crystal & space group & case & theory & result \\
\hline
V$_{2}$WNb$_{2}$C$_{5}$ & R$\bar{3}$m & +2% equibiaxial strain in (0001) & DFT-PBEsol & lattice constant a 3.111 Å; lattice constant c 36.51 Å; density 8.652 g/cm³; mean distance to the nearest neighbour 2.156 Å; shortest distance from C to its first shell of neighbours 2.119 Å; longest distance from C to its first shell of neighbours 2.222 Å \\
TlAlSe2 & I4/mcm & - & DFT (LDA) & volume 24.2 Å³ per atom \\
Ga$_{8}$P$_{7}$Sb & Cm & - & PET-OMat-S (machine-learned potential) & shear modulus (Hill average) 43.80 GPa; Young's modulus (Hill average) 108.3 GPa \\
Hf$_{3}$Co$_{3}$Sb$_{4}$ & I$\bar{4}$3d & - & DFT-PBE & largest spin moment on one atom 0.050 μB \\
W6RhPt & P4/mmm & -1% biaxial strain in the (001) plane & DFT-r2SCAN & lattice constant a 3.920 Å; lattice constant c 8.043 Å; density 18.82 g/cm³; mean distance to the nearest neighbour 2.772 Å; shortest distance from W to its first shell of neighbours 2.772 Å; longest distance from W to its first shell of neighbours 2.814 Å \\
Ga$_{4}$Sb$_{3}$P & P$\bar{4}$3m & +0.5% equibiaxial strain in (001) & DFT-PBEsol & density 5.339 g/cm³; mean distance to the nearest neighbour 2.503 Å; shortest distance from P to its first shell of neighbours 2.429 Å; longest distance from P to its first shell of neighbours 2.429 Å; strain normal to the (001) plane -0.601 % \\
GaAlN$_{2}$ & P3m1 & - & DFT-PBE & lattice constant a 3.173 Å; lattice constant c 10.28 Å; density 4.622 g/cm³; mean distance to the nearest neighbour 1.925 Å \\
Ta$_{2}$Ru$_{2}$Ni$_{3}$Si$_{8}$ & R3m & +1% equibiaxial strain in (0001) & DFT-PBEsol & strain normal to the (0001) plane -1.069 % \\